DFT results

Crystal  Functional  Remark  0 K dissociation energy [eV]
the gas-phase dissociation Zn(allyl)2⁻ (rearranged) → Zn(allyl)⁻ + allyl  ωB97M-V//ωB97X-D3(BJ)  not checked against measurements  1.19